scheelite-type zirconium germanate, electrons in the conduction band; r²SCAN with spin–orbit coupling; Seebeck coefficient at 300 K and a carrier concentration of 1e+18 cm⁻³: -663 uV/K; Seebeck coefficient at 300 K and a carrier concentration of 1e+19 cm⁻³: -465 uV/K; Seebeck coefficient at 300 K and a carrier concentration of 1e+20 cm⁻³: -271 uV/K; Seebeck coefficient at 300 K and a carrier concentration of 1e+21 cm⁻³: -100 uV/K
gallium monoxide [Imm2, no. 44]; DFT (r2SCAN); wavenumber of the most intense infrared band: 516 cm⁻¹; intensity of the strongest infrared line: 431 km/mol; sum of IR intensities: 1273 km/mol; highest polar LO phonon frequency: 722 cm⁻¹
Cl4 Hg3 O1 [P2<sub>1</sub>3, no. 198], at a temperature of 300 K; DFT (r2SCAN); wavenumber below which modes carry 50% of the heat in a polycrystal with 100 nm grains: 16 cm⁻¹; wavenumber below which modes carry 90% of the heat in a polycrystal with 100 nm grains: 34 cm⁻¹
Ge2 La1 O7 Sc1 [C2, no. 5], valence-band holes; r²SCAN with spin–orbit coupling; Seebeck coefficient at 600 K and a carrier concentration of 1e+18 cm⁻³: 774 uV/K; Seebeck coefficient at 600 K and a carrier concentration of 1e+19 cm⁻³: 575 uV/K; Seebeck coefficient at 600 K and a carrier concentration of 1e+20 cm⁻³: 378 uV/K; Seebeck coefficient at 600 K and a carrier concentration of 1e+21 cm⁻³: 185 uV/K